Simulation summary

When the reaction O-H* + Ti(OiPr)4 → O-Ti(OiPr)3* + iPrOH (first ligand exchange) on hydroxylated monoclinic HfO2(-111), with 2.3 terminal OH and 2.3 bridging OH per nm² (1.31 nm² cell) is calculated with HSE06-D3(BJ)//r²SCAN+rVV10 (remark: not checked against measurements), the pre-reaction adsorption energy, negative when bound is -3.49 eV, the ΔE_rxn from the separated reactants to the separated products is -3.24 eV and the reaction energy from separated reactants to adsorbed products, before desorption is -2.87 eV.
When atomic Cl adsorbed on θ-TaN(0001), with a full layer of NH in the places of the next N (coverage 1.12 per nm²) is calculated with r²SCAN+rVV10 (remark: an idealized termination), the distortion energy of the surface on adsorption is 0.26 eV, the ΔE_int of the deformed adsorbate and slab is -2.87 eV, the dispersion component of the adsorption energy from the nonlocal correlation functional is -0.11 eV, the ΔZPE_ads is 0.02 eV and the top harmonic vibrational wavenumber of the adsorbate is 175 cm-1.
We ran HSE06 on the vacancy–oxygen complex (Vac(C)–O(C)) in 4H-SiC [P6₃mc] (4H polytype, charge -1, spin 1/2, on the hexagonal site of C and the quasi-cubic site of C, about Cs symmetry, nucleus: Si with 4 C at 1.88 to 1.92 Å, 4.15 Å from the atom with the most spin) and found that its atomic spin population (Voronoi partitioning) is 0.008 electrons, its Ns↑ − Ns↓ in the atom's PAW sphere is 0.003 electrons and its spin-up minus spin-down p occupation in the atom's PAW sphere is -0.001 electrons.
We ran RPBE//PBE0-D3(BJ) on the gas-phase reaction Al(acac)Cl2 → Al(CH3C(O)CHC(CH2)O)Cl2 + H (acac: acetylacetonate) (remark: not checked against measurements) and found that its ΔrH(298 K) is 360.0 kJ/mol.
We ran PBE0-D3(BJ)/SMD//B3LYP-D4 on the aqueous cleavage of the Hf-O bond of Hf(OH)3-OTi(OH)3 (a cluster model of doped or mixed HfO2) by HF with H3O⁺ (extra explicit H2O: 3, etchant: 1 mol/L, preassociated, pathway: metal binds incoming ligand first) (remark: this method missed its lab check; no saddle was found, so a constrained structure stands in for it; includes the metal's uptake of water; the metal may hold too few waters; forms with a further bridge, which can be much lower, were left out) and found that its G_rel of the 3rd TS (Hf-O bond-breaking step, T = 25 °C, zero at isolated reactants) is -50.4 kJ/mol.
We ran HSE06 ΔSCF on r²SCAN+rVV10 geometries on a C atom (in C2H3O2; bonded to 2 O and C) of reacted acetic acid (split into C2H3O2 (on In and Zn) and H (on O)) on clean a-InGaZnO₄ slab (at a coverage of 0.86/nm²) (remark: not checked against measurements; one small patch, and a learned potential made the glass; other products may be lower; less sure, as electrons probably drifted into a level that the hole pulls down) and found that its C 1s binding energy shift relative to C bonded to 2 O and C in gas-phase AcOH is -0.35 eV.
We ran DD-r²SCAN on a tungsten interstitial (Wᵢ) in alpha-Al₂O₃ [R3̄c] (ground-state configuration in each charge state) (remark: not checked against measurements) and found that its double donor level (+2/+1) above Ev is 6.65 eV, its dε(+2/+1)/dP, referenced to the VBM is -8 meV/GPa and its pressure derivative of the (+2/+1) level depth below the conduction-band minimum is 58 meV/GPa.
We ran r²SCAN on a carbon interstitial (Cᵢ) in AlN (spin state with total moment 2 μB for defect charge 0 and 1 μB for defect charge -1, metastable form of the defect at charge 0) (remark: the spin is unsure; such values missed their lab check) and found that its reorganisation energy λ for q = 0, starting at the q = -1 equilibrium geometry is 1.02 eV, its HR factor, q = 0, starting at the q = -1 geometry is 21, its effective phonon frequency ħΩ for charge state 0 in the 0/-1 configuration coordinate diagram is 43 meV, its reorganisation energy λ for q = -1, starting at the q = 0 equilibrium geometry is 1.15 eV, its HR factor, q = -1, starting at the q = 0 geometry is 18 and its effective phonon frequency ħΩ for charge state -1 in the 0/-1 configuration coordinate diagram is 58 meV.